{"formula": "Zn7TiTa8O28", "sg": "P1", "xc": "r2SCAN", "mass density [g cm⁻³]": 7.21, "formation energy with respect to competing phases [meV per atom]": 51, "cohesive energy [eV per atom]": 6.21}
{"formula": "AuSbTe", "sg": "C2/m, #12", "xc": "r²SCAN+rVV10", "mass density [g cm⁻³]": 8.39, "formation energy with respect to competing phases [meV per atom]": 209, "cohesive energy [eV per atom]": 2.95, "N(EF) [per eV per atom]": 0.29}
{"formula": "Ge2N3H", "sg": "Cmc21", "xc": "r2SCAN", "mass density [g cm⁻³]": 4.51, "formation energy with respect to competing phases [meV per atom]": -8, "cohesive energy [eV per atom]": 4.29}
{"formula": "Fe₅Ni₂Li₄O₁₂", "sg": "P2₁, #4", "xc": "r²SCAN+U", "mass density [g cm⁻³]": 4.78, "formation energy with respect to competing phases [meV per atom]": 49}
{"formula": "HgCuAgSiSe₄", "sg": "I4̄, #82", "xc": "r²SCAN+rVV10", "mass density [g cm⁻³]": 6.27, "formation energy with respect to competing phases [meV per atom]": 15, "cohesive energy [eV per atom]": 3.27}
{"formula": "CdAsP", "sg": "I2₁2₁2₁, #24", "xc": "r²SCAN+rVV10", "mass density [g cm⁻³]": 5.18, "formation energy with respect to competing phases [meV per atom]": 24, "cohesive energy [eV per atom]": 2.78}
{"formula": "Bi₁₅YO₂₄", "sg": "Pm, #6", "xc": "r²SCAN+rVV10", "mass density [g cm⁻³]": 9.08, "formation energy with respect to competing phases [meV per atom]": 37, "cohesive energy [eV per atom]": 4.25}
{"formula": "GaPd₂La", "sg": "Pnma, #62", "xc": "PBEsol", "mass density [g cm⁻³]": 9.11, "formation energy with respect to competing phases [meV per atom]": -23, "N(EF) [per eV per atom]": 0.45}
{"formula": "Al₃Ga₂₈LuO₄₈", "sg": "P1, #1", "xc": "r²SCANh", "mass density [g cm⁻³]": 5.92, "formation energy with respect to competing phases [meV per atom]": 16}
{"formula": "WTi₃C₄", "sg": "R3̄m, #166", "xc": "PBEsol", "mass density [g cm⁻³]": 7.83, "formation energy with respect to competing phases [meV per atom]": 56, "N(EF) [per eV per atom]": 0.26}
{"formula": "L11 CuNi", "xc": "r2SCAN", "mass density [g cm⁻³]": 9.33, "formation energy with respect to competing phases [meV per atom]": 39, "cohesive energy [eV per atom]": 4.23, "N(EF) [per eV per atom]": 0.58}
{"formula": "Sc4HfN5", "sg": "Immm", "xc": "PBEsol", "mass density [g cm⁻³]": 6.37, "formation energy with respect to competing phases [meV per atom]": 6, "N(EF) [per eV per atom]": 0.13}
{"formula": "CuK₅Sb₂", "sg": "R3̄m, #166", "xc": "r²SCAN+rVV10", "mass density [g cm⁻³]": 2.99, "formation energy with respect to competing phases [meV per atom]": 4, "cohesive energy [eV per atom]": 2.27}
{"formula": "Cu3Ti-type SnCu₃", "lab value": "density = 8.9 g/cm³ (orthorhombic Cu3Ti type)", "xc": "r²SCAN+rVV10", "mass density [g cm⁻³]": 9.29, "formation energy with respect to competing phases [meV per atom]": 19, "cohesive energy [eV per atom]": 3.95, "N(EF) [per eV per atom]": 0.24}
{"formula": "SnSCNF", "sg": "Pnma, #62", "xc": "rev-vdW-DF2", "mass density [g cm⁻³]": 3.30}
{"formula": "SrV10O15", "sg": "Cmce", "xc": "r2SCAN", "mass density [g cm⁻³]": 5.13, "formation energy with respect to competing phases [meV per atom]": -12, "cohesive energy [eV per atom]": 6.18}
{"formula": "In7Te10", "sg": "R32", "xc": "r2SCAN", "mass density [g cm⁻³]": 5.34, "formation energy with respect to competing phases [meV per atom]": -4, "cohesive energy [eV per atom]": 2.78}
{"formula": "Zr₂InS₄", "sg": "Cm, #8", "xc": "r²SCAN+rVV10", "mass density [g cm⁻³]": 4.09, "formation energy with respect to competing phases [meV per atom]": 40, "cohesive energy [eV per atom]": 5.36, "N(EF) [per eV per atom]": 0.36}
{"formula": "CdSiN₂", "sg": "Pna2₁, #33", "xc": "r2SCAN", "mass density [g cm⁻³]": 5.90, "formation energy with respect to competing phases [meV per atom]": 17, "cohesive energy [eV per atom]": 4.56}
{"formula": "NiMg₆", "sg": "Cmcm, #63", "xc": "r2SCAN", "mass density [g cm⁻³]": 2.45, "formation energy with respect to competing phases [meV per atom]": 22, "cohesive energy [eV per atom]": 2.16, "N(EF) [per eV per atom]": 0.37}
{"formula": "Ge₄Se₉", "sg": "Pca2₁, #29", "xc": "r²SCAN+rVV10", "mass density [g cm⁻³]": 4.38, "formation energy with respect to competing phases [meV per atom]": 6, "cohesive energy [eV per atom]": 3.39}
{"formula": "YRbTe₂", "sg": "P6₃/mmc, #194", "xc": "r2SCAN", "mass density [g cm⁻³]": 4.74, "formation energy with respect to competing phases [meV per atom]": -127, "cohesive energy [eV per atom]": 4.02}
{"formula": "Zn₃LaSi", "sg": "I4mm, #107", "xc": "r2SCAN", "mass density [g cm⁻³]": 6.44, "formation energy with respect to competing phases [meV per atom]": -4, "cohesive energy [eV per atom]": 3.11, "N(EF) [per eV per atom]": 0.27}
{"formula": "MgCu₂SiSeS₃", "sg": "Pmn2₁, #31", "xc": "r2SCAN", "mass density [g cm⁻³]": 3.79, "formation energy with respect to competing phases [meV per atom]": 12, "cohesive energy [eV per atom]": 3.99}